{"compound": "polar o-phase (Pca21) Hf0.5Zr0.5O2 (010) film with 6 layers of metal ions and vacuum on both sides", "system": "bare slab strained biaxially to +3%, with c as the polar axis and Hf planes alternating with Zr planes", "method": "one-shot HSE06 on r2SCAN+rVV10 orbitals and geometries", "remark": "not checked against measurements; the k-mesh can miss a band edge", "bulk-referenced electron affinity (average of the two surfaces) [eV]": 2.99}
{"compound": "unsupported (001) nanosheet comprising 4 cationic layers of m-ZrO2 (P21/c)", "system": "unpassivated", "method": "r2SCAN+rVV10", "remark": "not checked against measurements; the k-mesh can miss a band edge", "bulk-referenced electron affinity (average of the two surfaces) [eV]": 3.50}